Simulation summary

Crystal  Symmetry  Functional  Net moment [μB per atom]
LaMnO₃Rb  C2/m  r²SCAN  0.00